r2SCAN+rVV10 gives a full inhibitor layer of isopropanol (bound by iPrOH → C3H7O* + H*, opening a bond of the surface) on amorphous SiO2 with 4.1 OH per nm² (1.45 nm² cell, 1.4 molecules per nm²) (remark: this method missed its lab check on layers' densities and losses; one more molecule would fit; one patch of a glass that a learned potential made; sensitive to the site; the layer with a gap isn't in its best packing; the slab has a lower form; this layer may not form) a reaction energy for reinstating the most weakly bound molecule in the layer of -2.05 eV.

optB88-vdW//r2SCAN+rVV10 predicts that a full inhibitor layer of aniline (bound by aniline + OH* → C6H6N* + H2O) on disordered RuO2 adlayer on Ru(0001) with surface OH coverage of 3.8 per nm² (model of native RuOx on Ru) (grafting density 3.8 molecules/nm², 1.57 nm² simulation cell) (remark: r2SCAN+rVV10 missed its lab check on layers' densities and losses; its electronic state is in doubt; one patch of a glass that a learned potential made; sensitive to the site; the layer with a gap isn't in its best packing) has a reaction energy for reinstating the most weakly bound molecule in the layer of -0.78 eV.